Calculated properties

Crystal, Space group, System, Theory, Density of states within about 0.4 eV of the Fermi energy [states/eV per atom]
trigonal NbSc2Ba3O9, P-3m1, "neutral V_Ba center (site 1 of 2), 30-atom supercell", DFT-PBEsol, 0.710